Q: What does DFT-r2SCAN give for monoclinic SrPt₃O₆(100) (space group C2/m)?
A: The surface energy γ is 0.6 J m-2.

Task: estimate the r2SCAN+rVV10, against HSE06's band edges result for interstitial H in MgAl2GeAs4 (space group I-42m).
Answer: donor ionization energy ΔED from the conduction band edge 0.81 eV, acceptor ionization energy 1.03 eV, depth of the defect's deepest level from the nearer band edge 0.81 eV and formation energy of H_i⁺ at the VBM 0.89 eV

Q: What does r2SCANh give for tetragonal YAgTe₂ (space group P-42₁m)?
A: The cell volume per atom is 30 Å3/atom.

Q: What does r2SCAN+U give for orthorhombic CoSc₂HfO₆ (space group Ibca) (remark: the magnetic order is undecided)?
A: The maximum local moment m_max is 2.63 μ_B, the magnetic polarization J is 0.00 T and the energy advantage of parallel spin alignment over the best alternative arrangement is -1 meV per magnetic atom.